First-principles data

compound, symmetry, system, method, formation enthalpy [eV per atom]
Ca2NiO6W, "P2_1/c, No. 14", -, r²SCAN+U, -2.63
C12H10N2O4SZn, "C2/c, No. 15", -, r²SCAN+rVV10, -0.31
GaS6Y3, "Cmc2_1, No. 36", -, r2SCAN, -2.02
Mo0.75Sn0.25Ni3, Pmmn, random alloy, r2SCAN, -0.06